Task: estimate the r2SCAN+rVV10//rev-vdW-DF2 result for the H-transfer step from adsorbed CH3NH2 to the Mo(110) surface, CH3NH2* → CH2NH2* + H* (remark: the same calculation in rev-vdW-DF2 missed its lab check).
Answer: transition-state energy relative to the adsorbed reactant 0.72 eV and transition-state energy relative to the gas-phase reactant -0.67 eV

Q: What does RPBE//rev-vdW-DF2 give for the dissociation step *CNH2 → *NH2 + *C on the (111) facet of Rh?
A: The transition-state energy relative to the adsorbed reactant is 1.88 eV.

Q: What does RPBE//rev-vdW-DF2 give for the F-transfer step from adsorbed Al(CH3)3F to the Ru(0001) surface, Al(CH3)3F* → Al(CH3)3* + F* (remark: a bond is so stretched that an adsorbate may be little more than its pieces; a pose with a barely broken bond is lower; only an estimate, as no saddle converged; the top lies below the separated reactants or products)?
A: The transition-state energy relative to the adsorbed reactant is 1.19 eV.